First-principles data

| Compound | System | Functional | Breaking B–C bond length [Å] | MBO(B–C) for the breaking bond | Breaking Ge–H bond length [Å] | MBO(Ge–H) for the breaking bond | d(B–H) of the forming bond [Å] | Mayer bond order between the bond-forming B and H atoms |
|---|---|---|---|---|---|---|---|---|
| the transition state of the gas-phase ligand exchange B(CH3)3 + GeH4 → BH(CH3)2 + GeH3CH3 | singlet path | ωB97X-D3(BJ) | 1.84 | 0.66 | 1.89 | 0.27 | 1.24 | 0.65 |